Calculated properties

Within r²SCAN+SOC, a neutral Cu interstitial in SrCaPb2Te4 (P2/m) (32-atom cell, from the pure elements) (remark: doubtful: it includes the strain energy of another functional's geometry) is found to have a formation enthalpy of 1.60 eV.